Relaxed structures from a DFT study of these cases:
- a Si vacancy with added 2 H near the interface of HfO2/SiO2 on Si(001)
- a Si vacancy near the interface of HfO2/SiO2 on Si(001)

They can include metastable forms and reference structures, such as a clean host or a free molecule. Learned potentials proposed many of the starting structures, and made any amorphous part.

A periodic cell (H6Hf33O130Si121, charge -2), relaxed in r2SCAN:
290
Lattice="10.8885 0 0 0 10.8885 0 1.0762 -0.3654 37.9438" pbc="T T T"
O 2.858 2.738 0.096
O 8.324 8.114 0.15
Si 4.038 3.861 0.275
Si 9.466 9.272 0.252
Si 1.602 1.74 0.412
Si 2.01 7.057 0.371
Si 4.108 9.391 0.41
Si 7.207 6.978 0.488
Si 7.516 1.802 0.562
Si 9.187 3.583 0.595
Si 0.247 8.155 1.532
Si 2.835 0.059 1.607
Si 5.678 2.787 1.635
Si 8.49 0.023 1.704
Si 3.035 5.47 1.71
Si 5.64 8.203 1.735
Si 0.111 2.773 1.844
Si 8.314 5.392 1.787
Si 4.281 1.39 2.969
Si 9.79 6.803 2.991
Si 1.534 9.54 2.992
Si 7.041 9.58 3.044
Si 6.926 4.108 3.146
Si 1.567 4.167 3.067
Si 4.348 6.811 3.123
Si 9.79 1.301 3.185
Si 5.639 0.04 4.381
Si 8.348 2.711 4.429
Si 2.94 2.751 4.372
Si 0.221 5.502 4.438
Si 2.917 8.199 4.382
Si 8.412 8.174 4.369
Si 0.263 -0.044 4.49
Si 5.649 5.471 4.528
Si 1.621 1.381 5.778
Si 6.994 1.368 5.79
Si 4.254 4.095 5.81
Si 9.727 4.101 5.762
Si 7.061 6.839 5.798
Si 1.573 6.859 5.787
Si 9.744 9.505 5.8
Si 4.29 9.557 5.757
Si 8.376 0 7.13
Si 0.217 2.739 7.104
Si 5.644 2.739 7.142
Si 2.912 5.49 7.149
Si 5.666 8.2 7.123
Si 2.958 0.029 7.163
Si 8.396 5.459 7.166
Si 0.213 8.17 7.179
Si 4.318 1.393 8.53
Si 9.76 1.367 8.474
Si 1.528 4.132 8.48
Si 7.007 4.088 8.506
Si 4.3 6.846 8.5
Si 1.581 9.542 8.518
Si 7.031 9.534 8.506
Si 9.742 6.819 8.552
Si 8.392 2.712 9.831
Si 2.912 2.796 9.806
Si 5.696 0.009 9.859
Si 11.087 -0.006 9.87
Si 5.659 5.482 9.853
Si 11.083 5.456 9.915
Si 2.959 8.211 9.896
Si 8.368 8.177 9.911
Si 1.609 1.38 11.129
Si 7.117 1.293 11.212
Si 9.665 4.097 11.234
Si 4.2 4.215 11.177
Si 1.556 6.863 11.245
Si 7.004 6.798 11.267
Si 9.719 9.542 11.299
Si 4.352 9.581 11.25
H 6.317 2.215 12.041
H 4.947 3.319 12.09
Si 11.072 2.669 12.444
Si 3.089 0.208 12.526
Si 2.93 5.558 12.613
Si 5.684 8.187 12.646
Si 11.11 8.203 12.637
Si 8.349 -0.033 12.724
Si 8.261 5.381 12.668
Si 1.567 4.019 13.733
Si 1.711 9.657 13.734
Si 9.711 6.792 13.919
Si 9.778 1.372 13.956
Si 4.509 1.468 13.957
Si 6.882 3.976 13.999
Si 4.283 6.889 14.064
Si 6.982 9.505 14.178
Si 2.703 2.45 15.053
Si 10.958 5.183 15.069
Si 0.576 0.218 15.162
Si 8.695 3.075 15.172
Si 3.294 8.76 15.209
Si 5.046 10.436 15.248
Si 5.942 5.714 15.288
Si 8.233 7.856 15.449
O 1.551 1.431 15.667
O 9.898 4.088 15.747
O 7.023 6.834 15.826
H 0.86 5.845 16.138
O 3.077 3.331 16.4
O 8.172 2.255 16.518
O 11.203 10.255 16.566
O 5.166 5.361 16.708
O 2.484 8.626 16.689
H 5.369 10.724 16.683
O 8.921 8.122 16.954
Si 1.29 9.359 17.509
Si 2.601 3.395 17.925
Si 7.872 2.725 18.012
O 10.032 5.931 18.008
O 6.466 3.524 18.052
O 1.075 3.983 18.09
Si 5.309 4.65 18.12
Si 9.793 7.526 18.174
O 11.227 8.269 18.256
O 2.694 1.922 18.582
O 9.225 3.482 18.559
O 3.816 4.235 18.645
Si 10.507 4.504 18.619
O 1.976 10.258 18.689
O 7.53 1.46 18.949
O 5.914 5.611 19.303
Si 2.072 0.766 19.487
O 9.013 7.749 19.637
O 0.566 1.279 19.875
O 6.684 10.065 19.986
Si 7.555 0.539 20.243
O 10.737 4.761 20.211
O 9.138 0.227 20.503
Si 6.369 5.187 20.79
O 2.923 0.591 20.862
Si 10.411 1.03 21.048
O 7.819 4.55 21.101
Si 9.196 7.987 21.222
Hf 6.001 8.781 21.279
O 5.278 4.148 21.441
O 6.358 6.648 21.53
O 7.07 1.221 21.627
O 10.342 8.959 21.639
O 3.247 5.76 21.671
Hf 9.723 4.469 21.786
O 10.043 2.414 21.901
O 4.149 8.234 21.915
O 9.331 6.578 22.091
O 7.842 8.548 22.051
O 2.83 3.152 22.167
Si 3.882 4.363 22.184
O 1.547 7.702 22.158
O 11.095 0.294 22.33
Si 3.009 7.185 22.377
O 5.42 10.254 22.562
Hf 3.126 1.037 22.757
O 11.281 4.812 23.145
Hf 0.697 9.244 23.129
Hf 7.574 6.615 23.316
O 2.596 9.961 23.291
Hf 6.576 0.848 23.503
O 4.891 1.942 23.559
O 1.593 1.822 23.751
O 3.839 4.589 23.85
O 6.459 4.991 23.83
Hf 10.436 1.551 23.937
O 8.407 1.98 24.001
O 8.85 4.864 23.963
O 3.337 7.197 24.054
O 5.877 7.597 24.059
Hf 4.448 9.185 24.108
Hf 1.84 3.834 24.167
Hf 10.421 6.038 24.716
O 11.455 7.837 24.666
O 10.63 10.613 24.727
O 8.715 7.451 24.78
O 6.218 10.146 24.881
Hf 7.503 3.602 25.008
Hf 5.033 5.916 24.986
O 3.716 0.336 25.069
O 10.99 3.073 25.258
O 6.57 1.671 25.529
O 1.368 5.485 25.462
Hf 4.529 2.196 25.691
O 2.709 3.019 25.904
O 5.583 4.008 25.949
Hf 2.151 7.32 26.005
O 3.711 8.771 26.023
O 6.69 6.276 26.332
O 3.75 6.02 26.51
O 8.601 9.773 26.514
O 9.783 6.002 26.599
Hf 6.816 -0.234 26.736
Hf 8.292 7.588 26.768
Hf 10.52 10.424 26.779
O 1.453 0.777 26.851
O 7.991 3.759 26.906
O 1.278 9.126 26.866
Hf 3.024 10.477 26.894
O 9.921 1.454 27.036
Hf 0.936 2.718 27.147
O 4.688 0.912 27.351
O 6.487 8.831 27.551
Hf 6.503 4.918 27.89
O 9.969 7.951 28.011
O 1.938 6.908 28.068
O 7.26 1.14 28.182
O 10.385 3.918 28.196
O 2.229 3.8 28.318
Hf 8.871 2.499 28.371
O 4.891 3.696 28.483
Hf 3.377 5.476 28.493
O 8.021 6.172 28.547
Hf 9.953 5.861 28.736
O 5.218 6.405 28.846
O 2.771 9.721 28.866
O 10.614 10.338 28.869
Hf 0.829 8.516 28.97
Hf 5.587 1.885 29.192
O 0.918 1.872 29.348
O 7.292 3.471 29.4
Hf 5.756 8.343 29.378
O 5.403 10.501 29.662
O 3.717 1.514 29.89
O 11.06 6.941 30.105
Hf 2.349 2.979 30.195
O 9.272 1.883 30.267
O 2.89 5.123 30.38
O 7.371 8.214 30.359
Hf 3.597 10.372 30.518
Hf 10.892 0.494 30.578
O 9.532 4.665 30.734
O 4.4 8.483 30.886
O 0.914 9.365 30.88
O 5.842 2.505 31.231
Hf 7.92 3.248 31.388
O 1.935 0.859 31.6
O 1.047 3.688 31.652
Si 7.704 8.407 31.928
Si 10.568 4.505 31.954
O 3.496 3.386 32.063
O 7.064 4.933 32.065
Hf 11.158 7.871 32.134
O 2.387 7.215 32.25
O 9.165 7.844 32.183
O 9.873 0.096 32.27
O 7.457 9.954 32.305
Si 4.824 2.601 32.507
Hf 2.505 5.187 32.459
O 7.8 1.707 32.614
O 11.228 5.817 32.613
O 6.496 7.593 32.747
O 3.198 9.839 32.695
Si 8.401 0.25 32.917
O 4.249 1.116 32.868
O 4.719 5.948 32.936
Si 2.734 0.477 32.99
Hf 4.047 7.956 32.953
O 9.748 3.596 33.057
Si 6.369 5.94 33.087
O 5.435 3.314 33.838
O 11.18 8.727 33.917
O 1.912 0.78 34.308
O 2.434 5.208 34.416
O 8.251 0.071 34.537
O 7.179 5.838 34.497
Si 9.972 3.443 34.724
O 3.404 7.625 34.803
O 11.499 2.885 35.049
O 8.772 2.515 35.235
O 9.245 7.47 35.217
O 3.476 2.542 35.3
O 9.628 4.92 35.266
Si 1.947 1.958 35.44
Si 5.104 2.801 35.373
Si 2.433 6.461 35.441
Si 10.74 8.146 35.355
O 6.187 1.569 35.507
Si 8.475 6.066 35.471
Si 7.801 1.245 35.559
O 11.809 6.982 35.701
O 5.434 3.815 36.601
O 10.801 9.229 36.587
O 1.858 1.271 36.898
O 2.86 5.9 36.899
O 8.158 0.786 37.049
O 7.854 6.001 36.964
H 5.83 9.595 37.137
H 10.736 3.63 37.2
O 4.105 7.89 37.858

A periodic cell (H6Hf33O130Si121, charge -2), relaxed in r2SCAN:
290
Lattice="10.8885 0 0 0 10.8885 0 1.0762 -0.3654 37.9438" pbc="T T T"
O 2.849 2.741 0.084
O 8.316 8.119 0.143
Si 4.028 3.866 0.273
Si 9.457 9.277 0.251
Si 1.594 1.744 0.408
Si 2.001 7.059 0.371
Si 4.1 9.392 0.406
Si 7.2 6.983 0.486
Si 7.509 1.808 0.56
Si 9.18 3.586 0.591
Si 0.239 8.159 1.531
Si 2.828 0.061 1.6
Si 5.67 2.795 1.629
Si 8.48 0.027 1.702
Si 3.025 5.472 1.71
Si 5.631 8.204 1.732
Si 0.104 2.777 1.84
Si 8.31 5.396 1.781
Si 4.274 1.395 2.96
Si 9.784 6.805 2.99
Si 1.529 9.542 2.989
Si 7.031 9.582 3.04
Si 6.922 4.111 3.139
Si 1.559 4.169 3.067
Si 4.341 6.812 3.122
Si 9.784 1.304 3.182
Si 5.627 0.045 4.373
Si 8.343 2.715 4.426
Si 2.935 2.751 4.369
Si 0.211 5.503 4.439
Si 2.91 8.201 4.382
Si 8.402 8.175 4.364
Si 0.257 -0.041 4.486
Si 5.643 5.47 4.524
Si 1.613 1.384 5.776
Si 6.983 1.373 5.781
Si 4.251 4.092 5.808
Si 9.719 4.102 5.766
Si 7.052 6.843 5.794
Si 1.569 6.855 5.787
Si 9.737 9.505 5.792
Si 4.282 9.566 5.753
Si 8.367 0.002 7.116
Si 0.222 2.748 7.107
Si 5.639 2.736 7.145
Si 2.91 5.486 7.149
Si 5.649 8.198 7.114
Si 2.953 0.038 7.164
Si 8.379 5.458 7.166
Si 0.206 8.171 7.171
Si 4.302 1.405 8.54
Si 9.752 1.368 8.455
Si 1.562 4.109 8.495
Si 6.979 4.105 8.513
Si 4.307 6.827 8.499
Si 9.738 6.814 8.543
Si 1.574 9.542 8.51
Si 7.021 9.533 8.487
Si 5.686 0.005 9.842
Si 8.378 2.71 9.807
Si 11.076 -0.001 9.854
Si 2.987 2.85 9.872
Si 5.572 5.411 9.893
Si 11.101 5.454 9.891
Si 2.952 8.193 9.874
Si 8.354 8.175 9.892
Si 1.611 1.394 11.087
Si 7.097 1.303 11.194
Si 9.689 4.077 11.193
Si 1.576 6.837 11.244
Si 6.956 6.795 11.212
Si 4.342 9.564 11.226
Si 9.704 9.543 11.282
Si 4.407 4.004 11.372
H 6.217 2.231 11.934
Si 11.088 2.668 12.434
Si 3.034 0.165 12.479
Si 2.993 5.485 12.534
Si 8.319 5.442 12.567
Si 5.677 8.181 12.635
Si 11.102 8.188 12.611
Si 8.325 -0.027 12.708
H 6.145 3.118 13.674
Si 1.587 4.033 13.709
Si 1.689 9.632 13.739
Si 9.796 1.343 13.925
Si 4.426 1.428 13.891
Si 9.716 6.79 13.937
Si 4.232 6.89 14.023
Si 7.098 4.186 14.152
Si 6.967 9.516 14.165
Si 2.678 2.445 15.037
Si 11.001 5.187 15.066
Si 0.575 0.203 15.166
Si 8.816 3.012 15.234
Si 3.283 8.751 15.209
Si 5.022 10.436 15.226
Si 5.865 5.82 15.327
Si 8.227 7.885 15.448
O 1.522 1.438 15.668
O 9.977 4.067 15.777
O 6.999 6.884 15.844
H 0.89 5.871 16.13
O 3.081 3.313 16.39
O 8.254 2.196 16.556
O 11.201 10.251 16.575
H 5.338 -0.134 16.656
O 5.105 5.441 16.737
O 2.48 8.622 16.694
O 8.929 8.127 16.948
Si 1.29 9.356 17.519
Si 2.609 3.377 17.918
O 6.498 3.575 17.908
Si 7.881 2.741 18.016
O 10.04 5.932 17.997
O 1.089 3.983 18.096
Si 5.311 4.657 18.107
Si 9.794 7.526 18.173
O 11.226 8.268 18.265
O 2.693 1.905 18.574
O 9.228 3.497 18.57
O 3.837 4.199 18.64
Si 10.521 4.512 18.623
O 1.974 10.251 18.703
O 7.456 1.536 18.994
O 5.931 5.579 19.305
Si 2.073 0.761 19.497
O 9.004 7.744 19.628
O 0.572 1.286 19.883
O 6.672 10.09 19.989
O 10.744 4.777 20.212
Si 7.538 0.565 20.254
O 9.13 0.262 20.46
Si 6.371 5.188 20.804
O 2.925 0.595 20.871
Si 10.401 1.044 21.043
O 7.82 4.552 21.113
Si 9.193 7.993 21.213
Hf 5.996 8.8 21.285
O 5.277 4.152 21.452
O 6.356 6.659 21.522
O 10.343 8.967 21.614
O 7.08 1.222 21.655
O 3.248 5.767 21.669
Hf 9.728 4.48 21.79
O 10.037 2.427 21.898
O 4.144 8.243 21.906
O 7.842 8.56 22.044
O 9.328 6.589 22.087
O 2.83 3.158 22.173
Si 3.878 4.371 22.191
O 1.543 7.708 22.153
O 11.062 0.296 22.33
Si 3.006 7.194 22.372
O 5.409 10.267 22.569
Hf 3.131 1.044 22.768
O 11.281 4.822 23.146
Hf 0.687 9.249 23.122
Hf 7.572 6.628 23.315
O 2.584 9.967 23.29
Hf 6.573 0.853 23.526
O 4.893 1.956 23.57
O 1.585 1.824 23.743
O 6.457 5.006 23.827
Hf 10.428 1.555 23.939
O 3.832 4.602 23.854
O 8.403 1.989 24.009
O 8.849 4.873 23.96
O 3.333 7.209 24.05
O 5.873 7.61 24.051
Hf 4.438 9.194 24.112
Hf 1.835 3.837 24.17
Hf 10.416 6.046 24.719
O 11.451 7.843 24.66
O 10.623 10.617 24.727
O 8.711 7.46 24.78
O 6.21 10.15 24.892
Hf 7.498 3.613 25.008
Hf 5.03 5.928 24.985
O 3.71 0.344 25.063
O 10.987 3.079 25.257
O 6.569 1.678 25.54
O 1.364 5.492 25.463
Hf 4.527 2.205 25.7
O 2.704 3.023 25.904
O 5.579 4.018 25.943
Hf 2.145 7.327 26.004
O 3.705 8.778 26.023
O 6.685 6.284 26.329
O 3.746 6.029 26.508
O 8.592 9.781 26.517
O 9.778 6.009 26.6
Hf 6.805 -0.23 26.749
O 1.446 0.784 26.848
Hf 8.286 7.596 26.771
Hf 10.512 10.431 26.779
O 7.986 3.767 26.904
O 1.271 9.131 26.864
Hf 3.016 10.483 26.894
O 9.915 1.461 27.036
Hf 0.929 2.723 27.15
O 4.685 0.91 27.351
O 6.483 8.831 27.554
Hf 6.498 4.924 27.889
O 9.962 7.958 28.011
O 1.934 6.915 28.067
O 7.256 1.145 28.188
O 10.379 3.925 28.195
O 2.224 3.806 28.316
Hf 8.866 2.507 28.373
O 4.887 3.697 28.472
Hf 3.37 5.482 28.492
O 8.014 6.18 28.545
Hf 9.946 5.867 28.739
O 5.212 6.407 28.845
O 2.762 9.73 28.864
O 10.608 10.345 28.867
Hf 0.823 8.523 28.97
Hf 5.583 1.892 29.194
O 0.912 1.878 29.343
O 7.287 3.48 29.398
Hf 5.75 8.344 29.381
O 5.398 10.504 29.659
O 3.711 1.52 29.886
O 11.057 6.947 30.103
Hf 2.343 2.984 30.195
O 9.269 1.893 30.266
O 2.887 5.126 30.377
O 7.365 8.215 30.359
Hf 3.593 10.378 30.517
Hf 10.887 0.5 30.578
O 9.525 4.676 30.729
O 4.392 8.487 30.883
O 0.906 9.371 30.879
O 5.835 2.515 31.229
Hf 7.914 3.256 31.389
O 1.929 0.866 31.595
O 1.039 3.695 31.648
Si 7.697 8.411 31.929
Si 10.561 4.512 31.951
O 3.488 3.39 32.062
O 7.056 4.941 32.061
Hf 11.153 7.878 32.137
O 2.381 7.221 32.248
O 9.159 7.848 32.182
O 9.865 0.103 32.267
O 7.451 9.959 32.301
Si 4.817 2.607 32.506
Hf 2.498 5.193 32.459
O 7.79 1.712 32.607
O 11.222 5.823 32.612
O 6.488 7.599 32.747
O 3.19 9.845 32.69
Si 8.393 0.256 32.915
O 4.243 1.119 32.86
O 4.711 5.954 32.933
Si 2.727 0.483 32.986
Hf 4.039 7.961 32.955
O 9.738 3.603 33.05
Si 6.361 5.945 33.086
O 5.428 3.32 33.835
O 11.172 8.735 33.916
O 1.904 0.785 34.303
O 2.428 5.214 34.413
O 8.242 0.077 34.533
O 7.171 5.842 34.494
Si 9.963 3.448 34.72
O 3.396 7.629 34.802
O 11.491 2.89 35.039
O 8.761 2.521 35.227
O 9.237 7.476 35.211
O 3.467 2.547 35.291
O 9.62 4.926 35.259
Si 1.938 1.964 35.436
Si 5.095 2.807 35.372
Si 2.424 6.465 35.442
Si 10.732 8.153 35.355
O 6.178 1.574 35.503
Si 8.467 6.071 35.469
Si 7.792 1.25 35.557
O 11.8 6.987 35.695
O 5.424 3.822 36.597
O 10.794 9.235 36.585
O 1.849 1.277 36.892
O 2.849 5.903 36.898
O 8.152 0.792 37.044
O 7.848 6.005 36.961
H 5.822 9.593 37.131
H 10.727 3.627 37.192
O 4.097 7.89 37.853

A periodic cell (H6Hf33O130Si121), relaxed in r2SCAN:
290
Lattice="10.8885 0 0 0 10.8885 0 1.0762 -0.3654 37.9438" pbc="T T T"
O 2.915 2.728 0.14
O 8.377 8.11 0.192
Si 4.092 3.857 0.279
Si 9.517 9.27 0.254
Si 1.648 1.736 0.415
Si 2.063 7.054 0.364
Si 4.167 9.389 0.414
Si 7.255 6.973 0.491
Si 7.57 1.798 0.555
Si 9.245 3.58 0.596
Si 0.306 8.155 1.536
Si 2.89 0.053 1.61
Si 5.742 2.783 1.647
Si 8.546 0.025 1.71
Si 3.088 5.469 1.713
Si 5.695 8.2 1.745
Si 8.371 5.387 1.788
Si 0.163 2.771 1.854
Si 4.34 1.381 2.973
Si 9.852 6.795 2.991
Si 1.599 9.531 3
Si 7.099 9.578 3.047
Si 1.627 4.162 3.072
Si 4.407 6.805 3.129
Si 9.851 1.296 3.194
Si 7.005 4.098 3.158
Si 5.701 0.036 4.39
Si 2.999 2.742 4.376
Si 0.284 5.497 4.446
Si 2.982 8.193 4.398
Si 8.472 8.168 4.364
Si 8.437 2.714 4.457
Si 5.712 5.455 4.524
Si 0.33 10.842 4.494
Si 1.686 1.375 5.795
Si 7.052 1.379 5.788
Si 4.318 4.083 5.811
Si 9.836 4.093 5.81
Si 1.638 6.846 5.798
Si 7.13 6.817 5.786
Si 9.807 9.5 5.79
Si 4.356 9.553 5.777
Si 8.447 0.014 7.103
Si 5.734 8.163 7.115
Si 3.022 0.035 7.186
Si 0.352 2.744 7.181
Si 5.699 2.736 7.156
Si 8.462 5.449 7.171
Si 2.982 5.469 7.161
Si 0.274 8.166 7.171
Si 7.112 9.517 8.44
Si 9.816 1.374 8.47
Si 7.055 4.095 8.514
Si 4.354 6.819 8.508
Si 9.824 6.799 8.541
Si 1.632 9.537 8.514
Si 4.387 1.396 8.569
Si 1.727 4.108 8.604
Si 5.752 -0.065 9.796
Si 8.421 2.701 9.826
Si 8.463 8.218 9.85
Si 11.155 0.019 9.854
Si 11.166 5.431 9.909
Si 5.731 5.489 9.897
Si 2.998 8.179 9.878
Si 3.194 2.83 10.044
Si 7.121 1.234 11.149
Si 1.659 1.42 11.131
Si 9.71 4.092 11.201
Si 1.633 6.818 11.244
Si 7.054 6.914 11.188
Si 4.397 9.54 11.213
Si 9.779 9.563 11.265
Si 4.633 4.247 11.573
H 6.147 2.084 11.869
Si 3.038 0.096 12.457
Si 11.06 2.645 12.451
Si 8.327 5.507 12.522
Si 11.154 8.199 12.597
Si 8.327 -0.083 12.704
Si 2.981 5.529 12.689
Si 5.676 8.175 12.657
H 5.309 2.115 13.699
Si 1.493 4.039 13.746
Si 6.691 4.204 13.652
Si 1.661 9.669 13.788
Si 9.702 1.342 13.925
Si 9.706 6.87 13.893
Si 4.198 6.97 14.111
Si 4.213 1.219 14.167
Si 6.953 9.478 14.196
Si 8.423 3.002 14.978
Si 10.776 5.157 15.008
Si 2.537 2.517 15.145
Si 0.468 0.221 15.199
Si 5.818 5.754 15.259
Si 3.213 8.777 15.296
O 9.515 4.155 15.439
Si 5.06 10.319 15.407
Si 8.201 7.834 15.459
O 1.424 1.449 15.704
O 7.065 6.698 15.741
H 0.591 5.681 16.195
O 7.83 2.366 16.366
O 2.988 3.372 16.445
O 11.114 10.223 16.562
O 5.168 5.271 16.677
O 2.392 8.604 16.736
H 5.388 10.679 16.816
O 8.846 8.104 16.955
Si 1.198 9.361 17.558
Si 7.745 2.71 17.95
Si 2.51 3.437 17.986
O 9.932 5.925 18.008
O 0.973 3.994 18.065
O 6.328 3.462 18.157
Si 5.242 4.655 18.157
Si 9.702 7.516 18.212
O 11.136 8.265 18.273
O 9.142 3.459 18.364
O 2.628 1.958 18.609
Si 10.396 4.488 18.619
O 3.72 4.316 18.65
O 1.899 10.303 18.671
O 7.531 1.381 18.828
O 5.877 5.648 19.28
Si 2.006 0.792 19.522
O 8.919 7.76 19.641
O 11.388 1.297 19.884
O 6.632 10.061 19.954
Si 7.501 0.54 20.201
O 10.613 4.693 20.195
O 9.081 0.24 20.488
Si 6.344 5.213 20.78
O 2.871 0.588 20.866
O 7.784 4.543 21.046
Si 10.345 1.037 21.066
Si 9.147 8.005 21.233
Hf 5.967 8.801 21.292
O 5.243 4.177 21.41
O 6.353 6.672 21.512
O 6.996 1.252 21.56
O 10.329 8.954 21.591
O 3.211 5.769 21.658
Hf 9.654 4.464 21.834
O 9.989 2.421 21.909
O 4.119 8.239 21.886
O 9.275 6.587 22.075
O 1.519 7.709 22.145
O 7.814 8.59 22.067
O 2.813 3.155 22.154
Si 3.853 4.377 22.178
O 11.023 0.289 22.336
Si 2.981 7.195 22.369
O 5.366 10.286 22.548
Hf 3.105 1.043 22.774
O 11.252 4.823 23.132
Hf 0.663 9.243 23.121
Hf 7.543 6.648 23.338
O 2.556 9.965 23.281
Hf 6.546 0.874 23.474
O 4.865 1.965 23.554
O 1.558 1.827 23.729
O 3.811 4.607 23.838
O 6.435 5.012 23.812
O 8.823 4.873 23.949
Hf 10.405 1.549 23.961
O 8.373 1.988 23.976
O 3.315 7.214 24.042
O 5.847 7.622 24.049
Hf 4.415 9.207 24.111
Hf 1.812 3.842 24.16
Hf 10.401 6.042 24.724
O 11.433 7.838 24.657
O 10.613 10.611 24.732
O 8.705 7.462 24.783
O 6.201 10.172 24.854
O 3.69 0.345 25.046
Hf 7.467 3.611 25.007
Hf 5.008 5.927 24.98
O 10.97 3.085 25.254
O 6.548 1.685 25.51
O 1.353 5.491 25.452
Hf 4.512 2.204 25.698
O 2.689 3.023 25.886
O 5.556 4.018 25.929
Hf 2.131 7.327 26.001
O 3.693 8.783 26.015
O 6.68 6.276 26.317
O 3.732 6.032 26.503
O 8.584 9.778 26.508
O 9.769 6.005 26.603
Hf 6.801 -0.23 26.721
O 1.437 0.785 26.846
Hf 8.278 7.595 26.777
Hf 10.502 10.426 26.786
O 7.971 3.762 26.896
O 1.263 9.129 26.862
Hf 3.003 10.482 26.896
O 9.906 1.459 27.022
Hf 0.924 2.726 27.15
O 4.669 0.906 27.337
O 6.472 8.837 27.539
Hf 6.493 4.926 27.891
O 9.956 7.957 28.011
O 1.922 6.911 28.062
O 7.244 1.145 28.163
O 10.37 3.921 28.193
O 2.226 3.805 28.312
Hf 8.858 2.501 28.366
O 4.89 3.686 28.467
Hf 3.364 5.486 28.49
O 8.008 6.181 28.546
Hf 9.942 5.865 28.743
O 5.209 6.409 28.837
O 2.762 9.726 28.856
O 10.607 10.343 28.87
Hf 0.821 8.521 28.969
Hf 5.584 1.885 29.195
O 0.917 1.88 29.346
O 7.29 3.478 29.398
Hf 5.758 8.349 29.379
O 5.395 10.501 29.653
O 3.716 1.515 29.891
O 11.054 6.948 30.106
Hf 2.353 2.984 30.194
O 9.264 1.881 30.26
O 2.892 5.126 30.377
O 7.374 8.226 30.36
Hf 3.588 10.371 30.515
Hf 10.894 0.501 30.578
O 9.538 4.666 30.742
O 4.4 8.484 30.882
O 0.925 9.371 30.877
O 5.852 2.501 31.232
Hf 7.925 3.25 31.387
O 1.94 0.865 31.606
O 1.059 3.694 31.656
Si 7.712 8.42 31.928
Si 10.579 4.509 31.959
O 3.512 3.395 32.062
O 7.077 4.934 32.078
Hf 11.167 7.876 32.133
O 9.175 7.861 32.19
O 9.883 0.103 32.272
O 2.399 7.219 32.254
O 7.462 9.966 32.309
Si 4.835 2.604 32.509
Hf 2.518 5.192 32.459
O 7.815 1.72 32.63
O 11.239 5.824 32.616
O 6.508 7.6 32.75
O 3.207 9.845 32.694
Si 8.412 0.258 32.919
O 4.257 1.125 32.882
O 4.734 5.954 32.946
Si 2.745 0.482 32.992
Hf 4.061 7.962 32.95
O 9.773 3.598 33.071
Si 6.384 5.948 33.093
O 5.453 3.313 33.843
O 11.207 8.721 33.925
O 1.936 0.785 34.322
O 2.446 5.209 34.422
O 8.275 0.072 34.543
O 7.2 5.85 34.507
Si 9.999 3.446 34.73
O 3.424 7.631 34.811
O 11.525 2.89 35.075
O 9.273 7.475 35.242
O 3.506 2.547 35.333
O 8.806 2.516 35.261
O 9.652 4.92 35.284
Si 1.975 1.963 35.448
Si 5.134 2.801 35.375
Si 2.458 6.464 35.44
Si 10.772 8.144 35.36
O 6.219 1.573 35.527
Si 8.5 6.068 35.472
Si 7.832 1.246 35.562
O 11.838 6.986 35.734
O 5.471 3.811 36.614
O 10.835 9.231 36.599
O 1.897 1.276 36.916
O 2.901 5.901 36.902
O 7.889 6.005 36.978
O 8.191 0.781 37.059
H 5.897 9.595 37.15
H 10.813 3.644 37.215
O 4.165 7.886 37.874
